Computed values

r2SCAN gives K2CdSnTe4 (space group No. 121) an enthalpy of formation of -0.79 eV per atom. HSE06 gives In3O3N (space group No. 166) an enthalpy of formation of -1.10 eV per atom. r2SCAN gives Mg2HgSe3 (space group Cmc21) an enthalpy of formation of -1.06 eV per atom. Measurements on La2Ni7 (P63/mmc) find a formation enthalpy of -216 kJ/mol, or -0.249 eV/atom. r2SCAN gives 3R-La2Ni7 an enthalpy of formation of -0.26 eV per atom. r2SCAN predicts that CaLa31 (space group Pm-3m) has an enthalpy of formation of 0.00 eV per atom. r2SCAN+rVV10 predicts that Ca3PbSe4 (space group No. 166) has an enthalpy of formation of -1.91 eV per atom. r2SCAN predicts that Ge2OsSi21O48 (space group No. 1) has an enthalpy of formation of -2.78 eV per atom. BEEF-vdW predicts that Pt5In (space group No. 65) has an enthalpy of formation of -0.24 eV per atom.